Computed values

## SnGeO4 (space group Pmmm)
HISS results
calculated E_gap: 4.29 eV

## Ga2AlP2Sb (space group P3m1), P = 6 GPa
PBEsol results
calculated E_gap: 0.00 eV